First-principles data

formula	system	method	WBO(Au–O, ligand sulfuryl)	Au–O(water) Wiberg bond order
aqueous-phase [Au(HSO4)(H2O)]	linear, singlet, ligand bound by 1 sulfuryl O, protonated at sulfuryl O; ligand, in any protonation state: sulfate	ωB97M-V/SMD//B3LYP-D4 with no outer waters	0.34	0.31